DFT results

crystal	space group	method	remark	formation energy referenced to the F-43m phases of Ca$_8$N$_4$Se and Sr$_8$N$_4$Se [meV/atom]
Sr$_6$Ca$_2$N$_4$Se	R3m	HSE06	-	0.735
Sr$_3$Ca$_5$N$_4$Se	Cm	HSE06	doubtful: the cell and its end members may not have kept one structure	-10.42